Q: What does RPA@r2SCAN give for ordered ZrIrIn0.5Al0.5 (P-6m2)?
A: The ΔHf is -0.7 eV/atom.

Task: estimate the r²SCAN result for Ti5Ga3 (Cmmm).
Answer: ΔHf -0.4 eV/atom

Task: estimate the OFR2 result for Mn4Co3Pt intermetallic (P4/mmm) (remark: doubtful: it includes the strain energy of another functional's geometry).
Answer: ΔHf -0.2 eV/atom

Q: What does r²SCAN give for As2S2Te (I4/mmm)?
A: The ΔHf is 0.3 eV/atom.

Task: estimate the DFT-LDA result for PbAg2GeO4 (I222) (remark: doubtful: it includes the strain energy of another functional's geometry).
Answer: ΔHf -1.0 eV/atom

Q: What does GGA-PBEsol give for Fe2PbSi (iron lead silicide) (P4/mmm)?
A: The ΔHf is 0.1 eV/atom.

Task: estimate the PET-MAD-S 1.6 (machine-learned potential) result for Sr6Pt2Au intermetallic (P-31m).
Answer: ΔHf -0.7 eV/atom

Q: What does MS1 give for BAl3P2As2 (Cmm2)?
A: The ΔHf is -0.4 eV/atom.